DFT results

Within MN15-L, Ir3 Ni1 in Pm-3m (remark: doubtful) is found to have a total magnetic moment per atom of 0.7 μ_B/atom.